DFT results

With r2SCAN+rVV10, we obtain for LaTe2S (space group I41/amd, #141) a density of 6.16 g/cm^3, a formation energy with respect to competing phases of -21 meV atom⁻¹, a cohesion energy of 4.57 eV/atom and a density of states at the Fermi energy of 0.16 per eV per atom.